DFT (PBEsol) run on (101)-oriented alpha-cristobalite SiO₂ with 4.9 Q3 Si-OH surface sites per nm², band of the O-H stretch of hydrogen-bonded OH bonded to Si (the higher in wavenumber of 2 such; one mode per cell) at the reacting site after the step O-H* + SiPh(OMe)3 → O-SiPh(OMe)2* + MeOH, 1.6 nm² cell (remark: not checked against measurements; the product may have lower forms) finished: IR band intensity per simulation cell (electric field along the surface normal) = 260 km/mol
rev-vdW-DF2 run on bare Si(100), with buckled dimers (p(2×2)), band of the torsion of CH3 bonded to N (one mode per cell) at the reacting site after the step Hf(NEtMe)4 → Hf(NEtMe)3* + NEtMe*, 1.2 nm² cell (remark: not checked against measurements; the product may have lower forms) finished: IR band intensity per simulation cell (electric field along the surface normal) = 0.0 km/mol